Calculated properties

formula	symmetry	system	theory	remark	result
K2GeCl6	I4/m	neutral H interstitial, 36-atom cell	optPBE-vdW	doubtful: the moment doesn't fit the electron count, so bands are partly filled on this k-mesh	net spin moment of the cell 0.752 μB; largest spin moment on one atom 0.203 μB
Rh₃Pu	Pm3̄m, cubic	(111) face, 4.5 Å film	DFT (PBEsol)	-	surface energy 2.07 J/m²
copper(I) tetracyanoborate (CuBC₄N₄)	P4̄3m, cubic	aluminum-for-copper substitution (Al_Cu), 1 in 4	DFT (r2SCAN)	-	net spin moment of the cell 2 μB; largest spin moment on one atom 0.094 μB
Ca2Pt7GaSi3	I-4m2	As substituting for Si (5-fold site), 1 in 6	DFT (r2SCAN)	-	lattice constant a 4.030 Å; lattice constant c 27.66 Å; mean distance from the doped site to its 5 nearest neighbours 2.473 Å; change in volume per atom 0.744 %
VNb₂O₆	P4₂/mnm, tetragonal	titanium-for-vanadium substitution (Ti_V), 1 in 4	DFT (PBEsol)	not the ground state	density of states within about 0.4 eV of the Fermi level 0.499 states/eV per atom; spin polarisation near the Fermi level 20.09 %; net spin moment of the cell 7.502 μB; largest spin moment on one atom 1.494 μB
RhYSr₃O₆	R3̄c, rhombohedral	iridium-for-rhodium substitution (Ir_Rh), 1 in 4	DSH	-	calculated widest gap near the Fermi level 5.236 eV; calculated gap between filled and empty levels 5.236 eV
ZnCu₂Zr	Fm3̄m, cubic	(110) face, 6.5 Å film	PET-MAD-S 1.6 (machine-learned potential)	-	surface energy 1.78 J/m²
Zn₄NiSc	Pmma, orthorhombic	manganese-for-scandium substitution (Mn_Sc), 1 in 4	N12	-	density of states within about 0.4 eV of the Fermi level 0.504 states/eV per atom; spin polarisation near the Fermi level -7.26 %; net spin moment of the cell 3.37 μB; largest spin moment on one atom 3.511 μB
V₂Ti	I4/mmm, tetragonal	(110) face, 10.7 Å film	HSEsol	-	calculated band gap 0.00 eV
Mg9InSn2	P4/mmm	Pb substituting for In, 1 in 4	r2SCAN+SOC	-	density of states within about 0.4 eV of the Fermi level 0.362 states/eV per atom
Zr₂Lu₂O₇ pyrochlore	-	-	MACE-MPA-0 (machine-learned potential)	-	volume 13.0 Å³ per atom
ZnIrLa	Pnma, orthorhombic	neutral missing lanthanum atom (v_La), 24-atom cell, from the pure elements	DFT (PBEsol)	-	formation energy 4.02 eV
Al₆CuNiPt₂	P3m1, trigonal	zinc-for-aluminum substitution (Zn_Al) (next to 3 Cu and 3 Pt), 1 in 24	PET-OMat-S (machine-learned potential)	-	substitution energy 0.50 eV
Ti6MnP2	P-62m	(10-10) surface, 11.7 Å film	DFT (PBEsol)	-	magnetic moment 0.11 μB per atom
Bi2Ge3O9	P63/m	Si substituting for Bi, 1 in 4	HSE06+D3(BJ)	-	calculated widest gap near the Fermi level 2.850 eV; calculated gap between filled and empty levels 2.850 eV; net spin moment of the cell 1 μB; largest spin moment on one atom 0.336 μB
rubidium hydrosulfide (RbHS)	P2₁/m, monoclinic	(010) face, 5.0 Å film	DFT (PBEsol)	-	calculated smallest direct gap 3.075 eV
In2Ga3As4Sb	Cm	-	hybrid DFT (HSE06)	-	calculated widest gap near the Fermi level 0.581 eV; calculated gap between filled and empty levels 0.581 eV
Zn₄Cd₂S₅Se	Pm, monoclinic	indium-for-cadmium substitution (In_Cd) (next to 4 S), 1 in 4	hybrid DFT (HSE06)	-	calculated widest gap near the Fermi level 1.926 eV; calculated gap between filled and empty levels 0.000 eV
Co2NiPt7Cu6	P1	-	DFT (PBEsol)	-	formation energy -0.03 eV per atom
NbFeCo4	F-43m	neutral Co-on-Fe antisite, 24-atom cell	OFR2	-	density of states within about 0.4 eV of the Fermi level 1.210 states/eV per atom; spin polarisation near the Fermi level -57.72 %; net spin moment of the cell 26.86 μB; largest spin moment on one atom 2.718 μB
2H-MoS2	P63/mmc	Se substituting for S, 1 in 16	DFT (r2SCAN)	-	calculated widest gap near the Fermi level 0.993 eV; calculated gap between filled and empty levels 0.993 eV
ZrPdSb₂	-	film, in (100) orientation,, about 8 Å thick (on the ordered crystal's own axes), with Bi for the outermost Sb	hybrid DFT (HSE06)	-	calculated band gap 0.00 eV
Bi₃ScO₆	P2₁/c, monoclinic	-	DFT (r2SCAN)	-	lattice constant a 5.677 Å; lattice constant b 6.205 Å; lattice constant c 10.00 Å
Pd₃Pt₃Mo	-	film, in (0001) orientation,, about 9 Å thick (on the ordered crystal's own axes), with Au for the outermost Pd	hybrid DFT (HSE06)	-	density of states within about 0.2 eV of the Fermi level 0.544 states/eV per atom
Mo3IrPt2	P2/m	(100) surface, 9.7 Å film	BEEF-vdW	-	work function 5.26 eV
InCoSc₃	P6₃/mmc, hexagonal	(101̄0) face, 17.7 Å film	hybrid DFT (HSE06)	doubtful: it includes the strain energy of another functional's geometry	surface energy 0.99 J/m²
Ga2SeS	Cm	sheet, 2 layers	r2SCAN+D4	doubtful	ionization energy 5.82 eV
vanadium (V)	Pm3̄n, cubic	(001) face, 11.2 Å film	PBEsol+DMFT	-	largest lasting moment of a d shell in the paramagnet 1.232 μB; largest instantaneous moment of a d shell 2.347 μB; mass enhancement of the quasiparticles 1.566
Al₂Mo₃W₃	Pmm2, orthorhombic	silicon-for-aluminum substitution (Si_Al) (site 1 of 2), 1 in 8	r2SCAN+SOC	-	density of states within about 0.4 eV of the Fermi level 0.419 states/eV per atom
Ag₆Pd₂Mg	C2/m, monoclinic	(001) face, 12.0 Å film	BLYP	doubtful	work function 4.08 eV
Sn₃Nb₂Zr₃	P6₃/mcm, hexagonal	neutral tin interstitial (Snᵢ), 32-atom cell	DFT (r2SCAN)	-	largest shift of a host atom 0.233 Å
ZnRh₂B	P2₁/m, monoclinic	neutral missing boron atom (v_B), 32-atom cell, from the pure elements	MACE-MPA-0 (machine-learned potential)	-	formation energy 1.63 eV